pseudomorphic Ag overlayer on clean ZrN(100) by PBEsol (remark: the same calculation in r2SCAN+rVV10 missed its lab check on wetting) => energy cost per film atom of growing monolayer 1 from strain-free bulk metal (negative when wetting is favoured) 0.72 eV, energy cost per atom of growing monolayer 2 from strain-free bulk metal -0.12 eV, energy cost per atom of growing monolayer 3 from strain-free bulk metal -0.02 eV, excess surface energy of the monolayer-covered substrate over the bare substrate, bulk-metal reference 1.11 J m⁻², cohesive energy per atom of the first monolayer on the substrate, including film–substrate bonding, vs. free atoms (positive = bound) 2.36 eV
pseudomorphic V on bare WC(0001), ending in W by r2SCAN+rVV10 (remark: this method missed its lab check on wetting) => energy cost per film atom of growing monolayer 1 from strain-free bulk metal (negative when wetting is favoured) 0.02 eV, energy cost per atom of growing monolayer 2 from strain-free bulk metal -0.03 eV, energy cost per atom of growing monolayer 3 from strain-free bulk metal 0.15 eV, excess surface energy of the monolayer-covered substrate over the bare substrate, bulk-metal reference 0.04 J m⁻², cohesive energy per atom of the first monolayer on the substrate, including film–substrate bonding, vs. free atoms (positive = bound) 4.89 eV
epitaxial Nb film lattice-matched in plane to single-layer WSe2 by r2SCAN+rVV10 (remark: this method missed its lab check on wetting) => energy cost per film atom of growing monolayer 1 from strain-free bulk metal (negative when wetting is favoured) 2.64 eV, energy cost per atom of growing monolayer 2 from strain-free bulk metal -0.21 eV, energy cost per atom of growing monolayer 3 from strain-free bulk metal 0.29 eV, excess surface energy of the monolayer-covered substrate over the bare substrate, bulk-metal reference 4.48 J m⁻², cohesive energy per atom of the first monolayer on the substrate, including film–substrate bonding, vs. free atoms (positive = bound) 4.12 eV
pseudomorphic Zn film on TiN(111), with the next N layer fully replaced by O by rev-vdW-DF2 (remark: the same calculation in r2SCAN+rVV10 missed its lab check on wetting; an idealized termination) => energy cost per film atom of growing monolayer 1 from strain-free bulk metal (negative when wetting is favoured) 0.24 eV, energy cost per atom of growing monolayer 2 from strain-free bulk metal 0.15 eV, energy cost per atom of growing monolayer 3 from strain-free bulk metal 0.08 eV, excess surface energy of the monolayer-covered substrate over the bare substrate, bulk-metal reference 0.49 J m⁻², cohesive energy per atom of the first monolayer on the substrate, including film–substrate bonding, vs. free atoms (positive = bound) 0.87 eV
coherent epitaxial Nb film on Au(110) by RPBE (remark: the same calculation in r2SCAN+rVV10 missed its lab check on wetting) => energy cost per film atom of growing monolayer 1 from strain-free bulk metal (negative when wetting is favoured) 1.23 eV, energy cost per atom of growing monolayer 2 from strain-free bulk metal 0.11 eV, energy cost per atom of growing monolayer 3 from strain-free bulk metal -0.11 eV, excess surface energy of the monolayer-covered substrate over the bare substrate, bulk-metal reference 1.58 J m⁻², cohesive energy per atom of the first monolayer on the substrate, including film–substrate bonding, vs. free atoms (positive = bound) 5.15 eV, burial energy per atom of the first monolayer, below the substrate's top layer -1.16 eV
coherent epitaxial Fe film on Pt(110) by rev-vdW-DF2 (remark: the same calculation in r2SCAN+rVV10 missed its lab check on wetting) => energy cost per film atom of growing monolayer 1 from strain-free bulk metal (negative when wetting is favoured) -0.44 eV, energy cost per atom of growing monolayer 2 from strain-free bulk metal 0.70 eV, energy cost per atom of growing monolayer 3 from strain-free bulk metal -0.04 eV, excess surface energy of the monolayer-covered substrate over the bare substrate, bulk-metal reference -0.64 J m⁻², cohesive energy per atom of the first monolayer on the substrate, including film–substrate bonding, vs. free atoms (positive = bound) 5.47 eV, burial energy per atom of the first monolayer, below the substrate's top layer -0.02 eV
pseudomorphic Ag on Pd(111) by rev-vdW-DF2 (remark: the same calculation in r2SCAN+rVV10 missed its lab check on wetting) => energy cost per film atom of growing monolayer 1 from strain-free bulk metal (negative when wetting is favoured) -0.29 eV, energy cost per atom of growing monolayer 2 from strain-free bulk metal 0.01 eV, energy cost per atom of growing monolayer 3 from strain-free bulk metal 0.07 eV, excess surface energy of the monolayer-covered substrate over the bare substrate, bulk-metal reference -0.69 J m⁻², cohesive energy per atom of the first monolayer on the substrate, including film–substrate bonding, vs. free atoms (positive = bound) 3.05 eV, burial energy per atom of the first monolayer, below the substrate's top layer 0.14 eV
coherent epitaxial Ti film on Zr(0001) by PBEsol (remark: the same calculation in r2SCAN+rVV10 missed its lab check on wetting) => energy cost per film atom of growing monolayer 1 from strain-free bulk metal (negative when wetting is favoured) 0.32 eV, energy cost per atom of growing monolayer 2 from strain-free bulk metal 0.12 eV, excess surface energy of the monolayer-covered substrate over the bare substrate, bulk-metal reference 0.59 J m⁻², cohesive energy per atom of the first monolayer on the substrate, including film–substrate bonding, vs. free atoms (positive = bound) 5.50 eV, burial energy per atom of the first monolayer, below the substrate's top layer -0.19 eV
coherent epitaxial Rh film on Zr(0001) by RPBE (remark: the same calculation in r2SCAN+rVV10 missed its lab check on wetting; the slab's magnetism may be an artefact) => energy cost per film atom of growing monolayer 1 from strain-free bulk metal (negative when wetting is favoured) -0.84 eV, energy cost per atom of growing monolayer 2 from strain-free bulk metal 1.34 eV, energy cost per atom of growing monolayer 3 from strain-free bulk metal 0.40 eV, excess surface energy of the monolayer-covered substrate over the bare substrate, bulk-metal reference -1.47 J m⁻², cohesive energy per atom of the first monolayer on the substrate, including film–substrate bonding, vs. free atoms (positive = bound) 5.83 eV, burial energy per atom of the first monolayer, below the substrate's top layer -0.08 eV
pseudomorphic Re on Rh(100) by PBEsol (remark: the same calculation in r2SCAN+rVV10 missed its lab check on wetting) => energy cost per film atom of growing monolayer 1 from strain-free bulk metal (negative when wetting is favoured) 0.56 eV, energy cost per atom of growing monolayer 2 from strain-free bulk metal 0.05 eV, energy cost per atom of growing monolayer 3 from strain-free bulk metal 0.00 eV, excess surface energy of the monolayer-covered substrate over the bare substrate, bulk-metal reference 1.25 J m⁻², cohesive energy per atom of the first monolayer on the substrate, including film–substrate bonding, vs. free atoms (positive = bound) 8.23 eV, burial energy per atom of the first monolayer, below the substrate's top layer -1.09 eV
coherent epitaxial Co film on Al(100) by PBEsol (remark: the same calculation in r2SCAN+rVV10 missed its lab check on wetting; a layer relaxed to another structure in this method) => energy cost per film atom of growing monolayer 1 from strain-free bulk metal (negative when wetting is favoured) 0.57 eV, energy cost per atom of growing monolayer 2 from strain-free bulk metal 0.07 eV, excess surface energy of the monolayer-covered substrate over the bare substrate, bulk-metal reference 1.13 J m⁻², cohesive energy per atom of the first monolayer on the substrate, including film–substrate bonding, vs. free atoms (positive = bound) 5.25 eV, burial energy per atom of the first monolayer, below the substrate's top layer -1.61 eV
coherent epitaxial Fe film on Ir(110) by r2SCAN+rVV10 (remark: this method missed its lab check on wetting) => energy cost per film atom of growing monolayer 1 from strain-free bulk metal (negative when wetting is favoured) -0.82 eV, energy cost per atom of growing monolayer 2 from strain-free bulk metal 0.28 eV, energy cost per atom of growing monolayer 3 from strain-free bulk metal -0.07 eV, excess surface energy of the monolayer-covered substrate over the bare substrate, bulk-metal reference -1.26 J m⁻², cohesive energy per atom of the first monolayer on the substrate, including film–substrate bonding, vs. free atoms (positive = bound) 5.70 eV, burial energy per atom of the first monolayer, below the substrate's top layer 0.55 eV
pseudomorphic Ni on the (111) surface of fcc Co by r2SCAN+rVV10 (remark: this method missed its lab check on wetting) => energy cost per film atom of growing monolayer 1 from strain-free bulk metal (negative when wetting is favoured) -0.17 eV, energy cost per atom of growing monolayer 2 from strain-free bulk metal 0.09 eV, energy cost per atom of growing monolayer 3 from strain-free bulk metal -0.03 eV, excess surface energy of the monolayer-covered substrate over the bare substrate, bulk-metal reference -0.50 J m⁻², cohesive energy per atom of the first monolayer on the substrate, including film–substrate bonding, vs. free atoms (positive = bound) 5.01 eV, burial energy per atom of the first monolayer, below the substrate's top layer 0.24 eV
pseudomorphic Ir on Al(110) by rev-vdW-DF2 (remark: the same calculation in r2SCAN+rVV10 missed its lab check on wetting; the first layer mixes with or tears the substrate; includes a change of the substrate itself) => energy cost per film atom of growing monolayer 1 from strain-free bulk metal (negative when wetting is favoured) -1.62 eV, excess surface energy of the monolayer-covered substrate over the bare substrate, bulk-metal reference -2.24 J m⁻², cohesive energy per atom of the first monolayer on the substrate, including film–substrate bonding, vs. free atoms (positive = bound) 9.33 eV
pseudomorphic Ta film on the bare W-terminated WC(0001) surface by RPBE (remark: the same calculation in r2SCAN+rVV10 missed its lab check on wetting) => energy cost per film atom of growing monolayer 1 from strain-free bulk metal (negative when wetting is favoured) -0.02 eV, energy cost per atom of growing monolayer 2 from strain-free bulk metal 0.08 eV, energy cost per atom of growing monolayer 3 from strain-free bulk metal 0.11 eV, excess surface energy of the monolayer-covered substrate over the bare substrate, bulk-metal reference -0.05 J m⁻², cohesive energy per atom of the first monolayer on the substrate, including film–substrate bonding, vs. free atoms (positive = bound) 7.50 eV
coherent epitaxial Zr film on Mg(0001) by r2SCAN+rVV10 (remark: this method missed its lab check on wetting) => energy cost per film atom of growing monolayer 1 from strain-free bulk metal (negative when wetting is favoured) 0.79 eV, energy cost per atom of growing monolayer 2 from strain-free bulk metal -0.09 eV, energy cost per atom of growing monolayer 3 from strain-free bulk metal 0.06 eV, excess surface energy of the monolayer-covered substrate over the bare substrate, bulk-metal reference 1.44 J m⁻², cohesive energy per atom of the first monolayer on the substrate, including film–substrate bonding, vs. free atoms (positive = bound) 5.17 eV, burial energy per atom of the first monolayer, below the substrate's top layer -0.46 eV
pseudomorphic Os overlayer on clean TiN(100) by rev-vdW-DF2 (remark: the same calculation in r2SCAN+rVV10 missed its lab check on wetting) => energy cost per film atom of growing monolayer 1 from strain-free bulk metal (negative when wetting is favoured) 2.26 eV, energy cost per atom of growing monolayer 2 from strain-free bulk metal -0.09 eV, energy cost per atom of growing monolayer 3 from strain-free bulk metal 0.80 eV, excess surface energy of the monolayer-covered substrate over the bare substrate, bulk-metal reference 4.05 J m⁻², cohesive energy per atom of the first monolayer on the substrate, including film–substrate bonding, vs. free atoms (positive = bound) 6.46 eV
coherent epitaxial Pb film on Nb(100) by RPBE (remark: the same calculation in r2SCAN+rVV10 missed its lab check on wetting) => energy cost per film atom of growing monolayer 1 from strain-free bulk metal (negative when wetting is favoured) -0.90 eV, energy cost per atom of growing monolayer 2 from strain-free bulk metal 0.08 eV, excess surface energy of the monolayer-covered substrate over the bare substrate, bulk-metal reference -1.30 J m⁻², cohesive energy per atom of the first monolayer on the substrate, including film–substrate bonding, vs. free atoms (positive = bound) 3.40 eV, burial energy per atom of the first monolayer, below the substrate's top layer 2.47 eV
coherent epitaxial Ag film on Ir(111) by r2SCAN+rVV10 (remark: this method missed its lab check on wetting) => energy cost per film atom of growing monolayer 1 from strain-free bulk metal (negative when wetting is favoured) -0.23 eV, energy cost per atom of growing monolayer 2 from strain-free bulk metal 0.02 eV, energy cost per atom of growing monolayer 3 from strain-free bulk metal 0.08 eV, excess surface energy of the monolayer-covered substrate over the bare substrate, bulk-metal reference -0.58 J m⁻², cohesive energy per atom of the first monolayer on the substrate, including film–substrate bonding, vs. free atoms (positive = bound) 3.40 eV, burial energy per atom of the first monolayer, below the substrate's top layer 0.90 eV
coherent epitaxial W film on V(100) by rev-vdW-DF2 (remark: the same calculation in r2SCAN+rVV10 missed its lab check on wetting) => energy cost per film atom of growing monolayer 1 from strain-free bulk metal (negative when wetting is favoured) 0.59 eV, energy cost per atom of growing monolayer 2 from strain-free bulk metal 0.31 eV, energy cost per atom of growing monolayer 3 from strain-free bulk metal 0.26 eV, excess surface energy of the monolayer-covered substrate over the bare substrate, bulk-metal reference 1.07 J m⁻², cohesive energy per atom of the first monolayer on the substrate, including film–substrate bonding, vs. free atoms (positive = bound) 8.14 eV, burial energy per atom of the first monolayer, below the substrate's top layer -0.43 eV
pseudomorphic Ru on bare θ-TaN(0001), ending in Ta by rev-vdW-DF2 (remark: the same calculation in r2SCAN+rVV10 missed its lab check on wetting) => energy cost per film atom of growing monolayer 1 from strain-free bulk metal (negative when wetting is favoured) -0.36 eV, energy cost per atom of growing monolayer 2 from strain-free bulk metal 0.61 eV, energy cost per atom of growing monolayer 3 from strain-free bulk metal 0.27 eV, excess surface energy of the monolayer-covered substrate over the bare substrate, bulk-metal reference -0.78 J m⁻², cohesive energy per atom of the first monolayer on the substrate, including film–substrate bonding, vs. free atoms (positive = bound) 7.52 eV
coherent epitaxial Au film on Pt(100) by RPBE (remark: the same calculation in r2SCAN+rVV10 missed its lab check on wetting) => energy cost per film atom of growing monolayer 1 from strain-free bulk metal (negative when wetting is favoured) -0.39 eV, energy cost per atom of growing monolayer 2 from strain-free bulk metal -0.03 eV, energy cost per atom of growing monolayer 3 from strain-free bulk metal 0.01 eV, excess surface energy of the monolayer-covered substrate over the bare substrate, bulk-metal reference -0.79 J m⁻², cohesive energy per atom of the first monolayer on the substrate, including film–substrate bonding, vs. free atoms (positive = bound) 2.85 eV, burial energy per atom of the first monolayer, below the substrate's top layer 0.59 eV
pseudomorphic Ru on Hf(0001) by PBEsol (remark: the same calculation in r2SCAN+rVV10 missed its lab check on wetting) => energy cost per film atom of growing monolayer 1 from strain-free bulk metal (negative when wetting is favoured) 0.16 eV, energy cost per atom of growing monolayer 2 from strain-free bulk metal 1.69 eV, energy cost per atom of growing monolayer 3 from strain-free bulk metal 0.72 eV, excess surface energy of the monolayer-covered substrate over the bare substrate, bulk-metal reference 0.30 J m⁻², cohesive energy per atom of the first monolayer on the substrate, including film–substrate bonding, vs. free atoms (positive = bound) 7.60 eV, burial energy per atom of the first monolayer, below the substrate's top layer -0.44 eV
coherent epitaxial Pt film on Al(110) by rev-vdW-DF2 (remark: the same calculation in r2SCAN+rVV10 missed its lab check on wetting; the first layer mixes with or tears the substrate; includes a change of the substrate itself) => energy cost per film atom of growing monolayer 1 from strain-free bulk metal (negative when wetting is favoured) -2.02 eV, excess surface energy of the monolayer-covered substrate over the bare substrate, bulk-metal reference -2.80 J m⁻²